First-principles data

At the r²SCAN on r²SCAN+rVV10 geometries level, a C atom (bonded to 3 H and C; C-C 1.53 Å) of intact adsorbed ZnEt2 on surface-fluorinated monoclinic HfO2(001) bearing 7.6 bridging fluorine atoms per square nanometer (at a coverage of 0.95/nm²) (remark: one of several forms of this termination; the surface is metastable, as it has a lower form) shows a Bader atomic charge q(C) in the electronic ground state of 0.00 e, a C Bader charge (core-hole state, incl. hole charge) of -1.07 e and an adsorbate Bader electron gain in the core-hole state (overstates charge transfer) of 0.11. According to r²SCAN on r²SCAN+rVV10 geometries, a C atom (in a molecule with no bond to the surface; bonded to 3 H and C; one of 6 alike) of intact adsorbed Ir(acac)3 on hydroxylated α-Al2O3(0001) slab carrying 15.3 bridging OH groups per square nanometer of surface (at a coverage of 0.73/nm²) has a Bader atomic charge q(C) in the electronic ground state of -0.06 e, a C Bader charge (core-hole state, incl. hole charge) of -1.16 e, an adsorbate Bader electron gain in the core-hole state (overstates charge transfer) of 0.06 and a spread of initial-state C 1s binding-energy shifts over like sites (maximum minus minimum) of 0.27 eV.